Simulation summary

Ti2GeSi3 (C2), (100) surface, 6.3 Å film
functional: GGA-PBEsol
electronic density of states near the Fermi level (within about 0.2 eV): 0.648 states/eV per atom

L12 In3Y
functional: PET-MAD-S 1.6 (machine-learned potential)
ΔH_f: -0.54 eV/atom

diamond-cubic germanium, N_Ge, doped with 6.25% nitrogen
functional: GGA-PBE
remark: doubtful
total spin moment per cell: 0.260 μB
maximum atom-resolved spin moment: 0.031 μB

Ti3HfO8 (#71)
functional: GGA-PBEsol
mean bond length at the Hf site for 6-fold coordination: 2.054 angstrom

ScAl3O6 (P-3m1), neutral Sc vacancy, 40-atom cell
functional: B3LYP
calculated energy separation between the highest filled and lowest empty states: 0.000 eV
total spin moment per cell: 3 μB
maximum atom-resolved spin moment: 0.391 μB

Pt3SSe5 (#8), 2D form, 2-layer
functional: r2SCAN+rVV10
remark: doubtful
ionization potential: 5.01 eV

Pd6SiGe2 (#174)
functional: PET-OMAD-S (machine-learned potential)
bulk modulus B_0: 169 GPa

Cs2ClBr (R-3m), (10-10) surface, 7.4 Å film
functional: GGA-PBEsol
remark: doubtful: it includes the strain energy of another functional's geometry
E_surf: 0.18 J/m2

Ta3NbAs4P4 (Cm)
functional: GGA-PBEsol
mean bond length at the Nb site for 11-fold coordination: 2.783 angstrom
mean bond length at the Ta site for 11-fold coordination: 2.792 angstrom

Ir2TiWO8 (#71), H_i (q = 0), supercell size: 24 atoms
functional: r²SCAN
maximum change in position of a host atom: 0.300 angstrom

LiGeTaO5 (#15), V_Ta (q = 0), supercell size: 32 atoms
functional: GGA-PBEsol
mean outward NN displacement Δr around the defect: 0.116 angstrom
maximum change in position of a host atom: 0.538 angstrom

B3 titanium(IV) carbide, (110) facet, 6.7 Å slab
functional: GGA-PBEsol
ionization potential: 3.80 eV

Zn2PI, 2D form
functional: GGA-PBEsol
cell length a: 4.021 angstrom
average nearest-neighbor distance: 2.393 angstrom
thickness excluding van der Waals radii: 3.769 angstrom
mean bond length at the I site for 3-fold coordination: 2.751 angstrom

GaIn3TeSe3 (#8)
functional: PET-OMAD-S+D3(BJ) (machine-learned potential)
bulk modulus B_0: 34 GPa

wurtzite gallium monophosphide (#186), V_P (q = 0), Ga-rich environment, 36 atoms per supercell
functional: GGA-PBEsol
formation energy: 2.62 eV

copper indium ditelluride (#156), (11-20) facet, 8.8 Å slab
functional: HSE
calculated lowest direct bandgap: 0.943 eV
lab value: bulk CuInTe2 (chalcopyrite, I-42d): band gap 0.95 eV (298 K)